Calculated properties

* Cd₂ZnTe₃ (space group C2): r²SCAN+rVV10 with independent particles and r²SCAN+rVV10's gap, at long wavelengths long-wavelength birefringence in the independent-particle approximation 0.015, n(0) (IPA) 2.81
* Cs₂NiP₂ (space group Cmcm): r²SCAN with independent particles and r²SCAN's gap, at long wavelengths long-wavelength birefringence in the independent-particle approximation 0.539, n(0) (IPA) 2.88
* AcTeBr (space group P2₁/c): r²SCAN with independent particles and HSE06's gap, at long wavelengths long-wavelength birefringence in the independent-particle approximation 0.159, n(0) (IPA) 2.27
* SnSbSF₃ (space group Pm): r²SCAN with independent particles and HSE06's gap, at long wavelengths long-wavelength birefringence in the independent-particle approximation 0.329, n(0) (IPA) 2.07
* LiSr₂TcO₆ (space group I4/m): r²SCAN with independent particles and HSE06's gap, at long wavelengths long-wavelength birefringence in the independent-particle approximation 0.018, n(0) (IPA) 2.48
* antimony telluroiodide (SbTeI) (space group C2/m): r²SCAN+rVV10 with independent particles and G0W0's gap, at long wavelengths long-wavelength birefringence in the independent-particle approximation 0.568, n(0) (IPA) 3.35
* Mg₂HgTe₃ (space group Imm2): r²SCAN+rVV10 with independent particles and r²SCAN+rVV10's gap, at long wavelengths long-wavelength birefringence in the independent-particle approximation 0.042, n(0) (IPA) 2.66
* KIBr₂ (space group P4/mmm): r²SCAN+rVV10 with independent particles and HSE06's gap, at long wavelengths long-wavelength birefringence in the independent-particle approximation 1.243, n(0) (IPA) 2.12
* In₂Sn₁₇ (space group C2): r²SCAN+rVV10 with independent particles and HSE06's gap, at long wavelengths long-wavelength birefringence in the independent-particle approximation 0.467, n(0) (IPA) 4.33
* Tc₂O₅F₄ (space group P-1): r²SCAN+rVV10 with independent particles and HSE06's gap, at long wavelengths long-wavelength birefringence in the independent-particle approximation 0.324, n(0) (IPA) 2.21
* tritin octafluoride (Sn₃F₈) (space group P2₁/c): r²SCAN+rVV10 with independent particles and HSE06's gap, at long wavelengths long-wavelength birefringence in the independent-particle approximation 0.043, n(0) (IPA) 1.72
* NaSnAs (space group P63mc): r²SCAN+rVV10 with independent particles and r²SCAN+rVV10's gap, at long wavelengths long-wavelength birefringence in the independent-particle approximation 0.342, n(0) (IPA) 3.33
* Ba₃Al₂Te₆ (space group C2/c): r²SCAN+rVV10 with independent particles and HSE06's gap, at long wavelengths long-wavelength birefringence in the independent-particle approximation 0.069, n(0) (IPA) 2.52
* BaSn₂S₅ (space group Pccn): r²SCAN+rVV10 with independent particles and HSE06's gap, at long wavelengths long-wavelength birefringence in the independent-particle approximation 0.080, n(0) (IPA) 2.51
* GaAl₂AsS₃ (space group Cm): r²SCAN+rVV10 with independent particles and HSE06's gap, at long wavelengths long-wavelength birefringence in the independent-particle approximation 0.024, n(0) (IPA) 2.40
* gallium niobate (GaNbO₄) (space group C2/m): r²SCAN with independent particles and HSE06's gap, at long wavelengths long-wavelength birefringence in the independent-particle approximation 0.069, n(0) (IPA) 2.01
* K2TlAsS3 (space group P213), gap: HSE06, wavelength: 589, thickness: 500: r²SCAN+rVV10 with independent particles and HSE06's gap, at long wavelengths long-wavelength birefringence in the independent-particle approximation 0.000
* NaNbTe₂ (space group P6₃/mmc): r²SCAN+rVV10 with independent particles and G0W0's gap, at long wavelengths long-wavelength birefringence in the independent-particle approximation 0.845, n(0) (IPA) 3.64
* KAuHg₂H₂ (space group Immm): r²SCAN+rVV10 with independent particles and r²SCAN+rVV10's gap, at long wavelengths long-wavelength birefringence in the independent-particle approximation 0.811, n(0) (IPA) 3.07
* Sr₃SnCl₈ (space group I4/mmm): r²SCAN+rVV10 with independent particles and HSE06's gap, at long wavelengths long-wavelength birefringence in the independent-particle approximation 0.001, n(0) (IPA) 1.84
* CdSiSe₂S (space group P4₂/mnm): r²SCAN with independent particles and HSE06's gap, at long wavelengths long-wavelength birefringence in the independent-particle approximation 0.076, n(0) (IPA) 2.23
* Sn₂Ta₂O₇ (space group I4₁md): r²SCAN with independent particles and HSE06's gap, at long wavelengths long-wavelength birefringence in the independent-particle approximation 0.060, n(0) (IPA) 2.41
* cubic barium stannate (space group Pm-3m): r²SCAN with independent particles and G0W0's gap, at long wavelengths long-wavelength birefringence in the independent-particle approximation 0.000, n(0) (IPA) 1.97 [expt.: refractive index 2.09 (cubic perovskite, single crystal, at 600 nm)]
* SnPH₂I (space group Immm): r²SCAN with independent particles and optB86b-vdW's gap, at long wavelengths long-wavelength birefringence in the independent-particle approximation 1.166, n(0) (IPA) 2.88